Computed values

At the r²SCAN+rVV10 level, the zinc manganese gallium selenide ZnMnGa4Se8 in P-4, tetragonal shows a Vzz at the Zn nucleus of 0.78 ×10²¹ V/m², an EFG asymmetry parameter η at the Zn site of 0.00, a size of the Zn NMR quadrupolar coupling CQ of 2.31 MHz, a highest nuclear quadrupole resonance frequency of zinc of 0.692 MHz, a Vzz at the Mn nucleus of 0.56 ×10²¹ V/m² and an EFG asymmetry parameter η at the Mn site of 0.01.

At the r²SCAN+rVV10 level, AsF5 in P63/mmc shows a m*_DOS (electrons) of 0.82 m_e, a CB effective density of states at room temperature of 1.9e+19 cm⁻³, an energy offset of the second conduction band from the first of 0.92 eV, a hole effective mass mp* of 15 m_e, a valence band DOS mass of 19 m_e and a 300 K effective density of valence-band states NV of 2.1e+21 cm⁻³.